First-principles data

crystal; space group; method; volume [Å³ per atom]
ZrTiO4; P21212; DFT (r2SCAN); 11.4
Ba7CrTi20O36; P1; r2SCAN+U; 12.5
Fe2CoPt5; Pbam; DFT (r2SCAN); 14.2
Al7Ti8SbN16; P-1; DFT (r2SCAN); 9.2